First-principles data

zinc-blende GaAs, nearest-neighbor Mg_Ga–Si_As pair by r2SCAN -> (-1/0) CTL above the VBM 0.01 eV, (-2/-1) CTL above the VBM 0.62 eV
In2O3 (Pbcn), Zn_In defect by HSE06 -> (+1/+2) CTL above the VBM 0.15 eV, (+1/+2) CTL below the CBM 2.33 eV, (-1/+1) CTL above the VBM 1.11 eV, (-1/+1) CTL below the CBM 1.36 eV
T-YTaO4 (I41/a), Y vacancy by r2SCAN with HSE06 band edges (remark: further charges may be stable) -> (+2/+3) CTL above the VBM 0.65 eV, (+2/+3) CTL below the CBM 5.41 eV, (+1/+2) CTL above the VBM 0.70 eV, (+1/+2) CTL below the CBM 5.35 eV, (0/+1) CTL above the VBM 0.97 eV, (0/+1) CTL below the CBM 5.09 eV
CaBi6V4O20 (P-1), Co_V defect, Wyck. 2i, x/a = 0.34, y/b = 0.38, z/c = 0.25 by r2SCAN with HSE06 band edges -> (+1/+2) CTL above the VBM 0.54 eV, (+1/+2) CTL below the CBM 3.45 eV, (0/+1) CTL above the VBM 0.76 eV, (0/+1) CTL below the CBM 3.22 eV, (-1/0) CTL above the VBM 1.20 eV, (-1/0) CTL below the CBM 2.78 eV
C6H4N4O3Zn (P21/c), Cl_O defect, Wyckoff position 4e at (0.29, 0.55, 0.7) by DD-RSH-CAM -> (0/+1) CTL above the VBM 2.54 eV, (0/+1) CTL below the CBM 3.47 eV, (-1/0) CTL above the VBM 2.85 eV, (-1/0) CTL below the CBM 3.15 eV
AgMnO4 (P21/c), C on O's site, site 4e at 0.2 0.65 0.09 by r2SCAN with HSE06 band edges -> (+1/+2) CTL above the VBM 0.38 eV, (+1/+2) CTL below the CBM 1.06 eV, (0/+1) CTL above the VBM 1.02 eV, (0/+1) CTL below the CBM 0.42 eV
Sr5Ti2N6 (C2/c), Co_Ti defect by HSE06 -> (+1/+2) CTL above the VBM 0.12 eV, (+1/+2) CTL below the CBM 2.47 eV, (0/+1) CTL above the VBM 0.55 eV, (0/+1) CTL below the CBM 2.04 eV, (-1/0) CTL above the VBM 1.12 eV, (-1/0) CTL below the CBM 1.47 eV
LaCuHf2N4 (Cmcm), O_N defect, Wyckoff 4c, x = 0, y = 0.44, z = 0.25 by r2SCAN with HSE06 band edges (remark: further charges may be stable) -> (0/+1) CTL above the VBM 1.00 eV, (0/+1) CTL below the CBM 0.00 eV
CaAgScS3 (P21/m), Fe_Sc defect by r2SCAN with HSE06 band edges -> (-1/0) CTL above the VBM 0.55 eV, (-1/0) CTL below the CBM 1.01 eV, (-2/-1) CTL above the VBM 1.50 eV, (-2/-1) CTL below the CBM 0.06 eV
HfO2 (Pca21), C_i defect by r2SCAN with HSE06 band edges -> (+2/+4) CTL above the VBM 2.44 eV, (+2/+4) CTL below the CBM 3.65 eV, (+1/+2) CTL above the VBM 3.06 eV, (+1/+2) CTL below the CBM 3.02 eV, (0/+1) CTL above the VBM 3.22 eV, (0/+1) CTL below the CBM 2.87 eV
SrTeSe3 (Pnma), Te vacancy by r2SCAN+rVV10 with HSE06 band edges -> (0/+2) CTL above the VBM 0.11 eV, (0/+2) CTL below the CBM 0.23 eV
RhF3 (R-3c), O on F's site by HSE06 -> (-1/0) CTL above the VBM 2.63 eV, (-1/0) CTL below the CBM 0.52 eV
MoSeS (P-6m2), H_i defect by DD-RSH-CAM -> (0/+1) CTL above the VBM 0.95 eV, (0/+1) CTL below the CBM 0.06 eV
beta-PbO, C_O defect by r2SCAN+rVV10 with HSE06 band edges -> (+3/+4) CTL above the VBM 0.57 eV, (+3/+4) CTL below the CBM 2.38 eV, (-2/-1) CTL above the VBM 2.03 eV, (-2/-1) CTL below the CBM 0.93 eV
alpha-quartz SiO2 (P3221), nearest-neighbor Mg_Si–S_O pair by r2SCAN -> (0/+2) CTL above the VBM 1.70 eV, (-1/0) CTL above the VBM 2.94 eV, (-2/-1) CTL above the VBM 3.61 eV
GaAl2N3 (Cc), Si_Al defect, at (0.5, 0.08, 0.5), Wyckoff 4a by DD-RSH-CAM -> (0/+1) CTL above the VBM 5.27 eV, (0/+1) CTL below the CBM 0.07 eV
chalcopyrite AgGaTe2, Te_Ga defect by r2SCAN+rVV10 with HSE06 band edges -> (0/+1) CTL above the VBM 0.43 eV, (0/+1) CTL below the CBM 0.81 eV, (-1/0) CTL above the VBM 0.66 eV, (-1/0) CTL below the CBM 0.59 eV
MgSO4·H2O (C2/c), Li on Mg's site by HSE06 (remark: further charges may be stable) -> (-1/0) CTL above the VBM 0.78 eV, (-1/0) CTL below the CBM 6.89 eV
Ba3As2P4O16 (C2/c), Sn on As's site by HSE06 (remark: further charges may be stable) -> (-1/+1) CTL above the VBM 2.37 eV, (-1/+1) CTL below the CBM 3.80 eV
LaSb3Te6 (P21/m), Te vacancy, site 2e at 0.13 0.25 0.48 by DD-RSH-CAM (remark: further charges may be stable) -> (0/+2) CTL above the VBM 0.38 eV, (0/+2) CTL below the CBM 0.37 eV
Rb2Li2SiO4 (P-1), Si on Li's site, site 2i at 0.43 0.19 0.44 by HSE06 -> (+1/+3) CTL above the VBM 2.52 eV, (+1/+3) CTL below the CBM 3.21 eV
rutile SnO2 (P42/mnm), Ca_Sn defect by r2SCAN -> (-1/0) CTL above the VBM 0.08 eV, (-2/-1) CTL above the VBM 0.51 eV
A-La2O3, Si_La defect by HSE06 -> (-1/+1) CTL above the VBM 4.65 eV, (-1/+1) CTL below the CBM 0.65 eV
W2MoSe6 (P-6m2), Se_Mo defect by DD-RSH-CAM -> (0/+1) CTL above the VBM 0.29 eV, (0/+1) CTL below the CBM 1.26 eV, (-1/0) CTL above the VBM 0.77 eV, (-1/0) CTL below the CBM 0.78 eV